DFT results

According to r2SCAN meta-GGA, the orthorhombic Pd$_6$Cu$_5$Ge(010) surface (Cmmm) (6.3 Å thick film) has a ⟨d$_{NN}$⟩ of 2.536 Å, a film thickness t from the outermost nuclear positions of 4.466 Å and a shortest interatomic distance of 2.490 Å.